First-principles data

According to rev-vdW-DF2//r²SCAN+rVV10, the ligand transfer O* + SOBr2 → O-SOBr* + Br*, which hands Br to a top Mo atom (originally bonded to 6 O) on clean α-MoO₃(010) surface (1.29 nm² cell) (remark: not checked against measurements; the ligand ends on another atom; the slab may be too thin) has a ΔE (separated reactants → product, best site) of 0.81 eV.
At the ωB97M-V/C-PCM//B3LYP-D4 level, the Ti–N bond-breaking step in wet etching of surface-oxidized titanium nitride by aqueous H₂O₂ (Ti(OH)₃-NH₂ cluster, no O–O scission) (3 further explicit waters, etchant at 1 mol/L, a path on which the metal first binds the new group) (remark: this method missed its lab check; the metal has fewer neighbors than in many solids, so may react far more easily than its film; the metal may hold too few waters; ωB97M-V's barriers on metals are below measured ones) shows a Gibbs free energy barrier at 25 °C (largest rise from the reactants or any preceding minimum) of 35.8 kJ/mol and a log₁₀(k_TST/s⁻¹) per bond (25 °C, [etchant] = 1 M) of 6.5.